{"compound": "methylated amorphous SiO2 (a model of SiOCH), with 2.8 Si-CH3 and 1.4 OH per nm²", "system": "SiCl4 adsorbed, 1.45 nm² cell", "method": "transition-state theory on HSE06-D3(BJ)//r2SCAN+rVV10", "remark": "not checked against measurements; one patch of a glass that a learned potential made; the slab may have a lower form", "activation energy for molecular desorption from the Arrhenius equation at 250 °C [eV]": 0.50, "log10 of the rate coefficient for molecular desorption in s⁻¹ at 150 °C": 9.8, "log10 of the rate coefficient for molecular desorption in s⁻¹ at 250 °C": 10.9, "log10 of the rate coefficient for molecular desorption in s⁻¹ at 350 °C": 11.7, "log10 of the rate coefficient for molecular desorption in s⁻¹ at 450 °C": 12.2}
{"compound": "amorphous HfO2 with 6.7 OH per nm²", "system": "(cyclopentadienyl)tris(dimethylamido)hafnium adsorbed on a full inhibitor layer of 2,2,6,6-tetramethyl-3,5-heptanedione (enol) (bound by Hthd + OH* → C11H19O2* + H2O; 1.7 per nm²), less one molecule per cell,, 1.19 nm² cell", "method": "transition-state theory on ωB97M-V//r2SCAN+rVV10", "remark": "not checked against measurements; one patch of a glass that a learned potential made; with estimated vibrations", "activation energy for molecular desorption from the Arrhenius equation at 250 °C [eV]": 1.21, "log10 of the rate coefficient for molecular desorption in s⁻¹ at 150 °C": 4.7, "log10 of the rate coefficient for molecular desorption in s⁻¹ at 250 °C": 7.5, "log10 of the rate coefficient for molecular desorption in s⁻¹ at 350 °C": 9.3}
{"compound": "bare Cu(111)", "system": "trimethylaluminium adsorbed on a full inhibitor layer of acetic acid (bound by AcOH → C2H3O2* + ½ H2; 6.7 per nm²), less one molecule per cell,, 1.48 nm² cell", "method": "transition-state theory on rev-vdW-DF2//r2SCAN+rVV10", "remark": "not checked against measurements; the inhibitors move aside, over an unknown barrier; with estimated vibrations", "activation energy for molecular desorption from the Arrhenius equation at 250 °C [eV]": 0.79, "log10 of the rate coefficient for molecular desorption in s⁻¹ at 150 °C": 7.9, "log10 of the rate coefficient for molecular desorption in s⁻¹ at 250 °C": 9.8, "log10 of the rate coefficient for molecular desorption in s⁻¹ at 350 °C": 11.0}
{"compound": "amorphous Si3N4 with 4.3 NH2 and 4.3 NH per nm², carrying the product of N-H* + Ru(C6H6)(chd) → N-Ru(C6H6)(chd·H)*", "system": "H2 adsorbed, 1.16 nm² supercell", "method": "transition-state theory on HSE06-D3(BJ)//r2SCAN+rVV10", "remark": "not checked against measurements; one patch of a glass that a learned potential made; the precursor's own reaction is doubtful; the slab has a lower form", "activation energy for molecular desorption from the Arrhenius equation at 250 °C [eV]": 0.06, "log10 of the rate coefficient for molecular desorption in s⁻¹ at 150 °C": 12.2, "log10 of the rate coefficient for molecular desorption in s⁻¹ at 250 °C": 12.4, "log10 of the rate coefficient for molecular desorption in s⁻¹ at 350 °C": 12.5, "log10 of the rate coefficient for molecular desorption in s⁻¹ at 450 °C": 12.5}
{"compound": "bare Mo(110) surface", "system": "MoCl5 adsorbed on a full inhibitor layer of bis(dimethylamino)dimethylsilane (bound by SiMe2(NMe2)2 → SiC6H17N2* + ½ H2; 2.0 per nm²), 1.54 nm² supercell", "method": "transition-state theory on rev-vdW-DF2//r2SCAN+rVV10", "remark": "not checked against measurements; the adsorbed precursor is ionized, so this holds only at about one per cell; with estimated vibrations", "activation energy for molecular desorption from the Arrhenius equation at 400 °C [eV]": 2.09, "log10 of the rate coefficient for molecular desorption in s⁻¹ at 250 °C": -3.3, "log10 of the rate coefficient for molecular desorption in s⁻¹ at 400 °C": 1.2, "log10 of the rate coefficient for molecular desorption in s⁻¹ at 550 °C": 4.0}
{"compound": "bare Ru(0001)", "system": "RuO4 adsorbed on a full inhibitor layer of thiophene (bound by thiophene → C4H4S*; 2.5 per nm²), 1.57 nm² cell", "method": "transition-state theory on rev-vdW-DF2//r2SCAN+rVV10", "remark": "not checked against measurements; with estimated vibrations", "activation energy for molecular desorption from the Arrhenius equation at 250 °C [eV]": 2.56, "log10 of the rate coefficient for molecular desorption in s⁻¹ at 150 °C": -12.7, "log10 of the rate coefficient for molecular desorption in s⁻¹ at 250 °C": -6.9, "log10 of the rate coefficient for molecular desorption in s⁻¹ at 350 °C": -3.0}
{"compound": "bare W(110) surface", "system": "MoCl5 adsorbed on a full inhibitor layer of butyl(dimethylamino)dimethylsilane (bound by SiMe2(nBu)(NMe2) → SiC8H20N* + ½ H2; 2.0 per nm²), 1.48 nm² supercell", "method": "transition-state theory on optB88-vdW//r2SCAN+rVV10", "remark": "not checked against measurements; its electronic state is in doubt; the inhibitors move aside, over an unknown barrier; with estimated vibrations", "activation energy for molecular desorption from the Arrhenius equation at 400 °C [eV]": 5.23, "log10 of the rate coefficient for molecular desorption in s⁻¹ at 250 °C": -31.8, "log10 of the rate coefficient for molecular desorption in s⁻¹ at 400 °C": -20.5, "log10 of the rate coefficient for molecular desorption in s⁻¹ at 550 °C": -13.4}
{"compound": "TiN(111) capped by 1 ML O in the next-layer N positions, with one in three O bearing H", "system": "HfCl4 adsorbed on a full inhibitor layer of trimethoxy(propyl)silane (bound by Si(nPr)(OMe)3 + H* → SiC5H13O2* + CH4O; 1.8 per nm²), less one molecule per cell,, 1.62 nm² supercell", "method": "transition-state theory on optB88-vdW//r2SCAN+rVV10", "remark": "not checked against measurements; with estimated vibrations", "activation energy for molecular desorption from the Arrhenius equation at 250 °C [eV]": 1.67, "log10 of the rate coefficient for molecular desorption in s⁻¹ at 150 °C": -1.2, "log10 of the rate coefficient for molecular desorption in s⁻¹ at 250 °C": 2.6, "log10 of the rate coefficient for molecular desorption in s⁻¹ at 350 °C": 5.2}
{"compound": "amorphous Al2O3 with 7.2 OH per nm²", "system": "tetrakis(dimethylamido)hafnium adsorbed on a full inhibitor layer of bis(dimethylamino)dimethylsilane (bound by SiMe2(NMe2)2 + H* → SiC4H12N* + C2H7N; 1.8 per nm²), less one molecule per cell,, 1.11 nm² cell", "method": "transition-state theory on r2SCAN+rVV10", "remark": "not checked against measurements; crowded by its periodic images; one patch of a glass that a learned potential made; the slab has a lower form; with estimated vibrations", "activation energy for molecular desorption from the Arrhenius equation at 250 °C [eV]": 1.40, "log10 A (s⁻¹), molecular desorption, 250 °C": 22.3, "log10 of the rate coefficient for molecular desorption in s⁻¹ at 150 °C": 5.6, "log10 of the rate coefficient for molecular desorption in s⁻¹ at 250 °C": 8.8, "log10 of the rate coefficient for molecular desorption in s⁻¹ at 350 °C": 10.9}
{"compound": "amorphous TiO2 with 4.1×10¹⁴ OH/cm²", "system": "MoO2Br2 adsorbed, 1.46 nm² supercell", "method": "transition-state theory on HSE06-D3(BJ)//r2SCAN+rVV10", "remark": "not checked against measurements; one patch of a glass that a learned potential made", "activation energy for molecular desorption from the Arrhenius equation at 250 °C [eV]": 1.21, "log10 of the rate coefficient for molecular desorption in s⁻¹ at 150 °C": 4.1, "log10 of the rate coefficient for molecular desorption in s⁻¹ at 250 °C": 6.9, "log10 of the rate coefficient for molecular desorption in s⁻¹ at 350 °C": 8.7, "log10 of the rate coefficient for molecular desorption in s⁻¹ at 450 °C": 10.1}
{"compound": "amorphous Ta2O5 with 4.7 OH per nm²", "system": "bis(ethylcyclopentadienyl)ruthenium adsorbed on a full inhibitor layer of trimethoxy(propyl)silane (bound by Si(nPr)(OMe)3 + H* → SiC5H13O2* + CH4O; 1.6 per nm²), less one molecule per cell,, 1.27 nm² cell", "method": "transition-state theory on ωB97M-V//r2SCAN+rVV10", "remark": "not checked against measurements; one patch of a glass that a learned potential made; the slab has a lower form; with estimated vibrations", "activation energy for molecular desorption from the Arrhenius equation at 250 °C [eV]": 1.09, "log10 of the rate coefficient for molecular desorption in s⁻¹ at 150 °C": 5.2, "log10 of the rate coefficient for molecular desorption in s⁻¹ at 250 °C": 7.7, "log10 of the rate coefficient for molecular desorption in s⁻¹ at 350 °C": 9.4}
{"compound": "OH-terminated a-MoO3 (4.1 OH/nm²) as a model for molybdenum native oxide", "system": "tetrakis(tert-butoxo)hafnium adsorbed, 1.46 nm² supercell", "method": "transition-state theory on r2SCAN+rVV10", "remark": "not checked against measurements; one patch of a glass that a learned potential made", "activation energy for molecular desorption from the Arrhenius equation at 250 °C [eV]": 1.34, "log10 A (s⁻¹), molecular desorption, 250 °C": 23.1, "log10 of the rate coefficient for molecular desorption in s⁻¹ at 150 °C": 7.1, "log10 of the rate coefficient for molecular desorption in s⁻¹ at 250 °C": 10.1, "log10 of the rate coefficient for molecular desorption in s⁻¹ at 350 °C": 12.2}